Compound, Symmetry, Method, B_0 [GPa]
Ag4TeS5, "P-1, No. 2", r2SCAN+rVV10, 33
PdTi2ZrO, "I4/mcm, No. 140", DFT (r2SCAN), 172
GaCoMn, "P3m1, No. 156", DFT (r2SCAN), 132
InZr, "P4/mmm, No. 123", DFT (r2SCAN), 101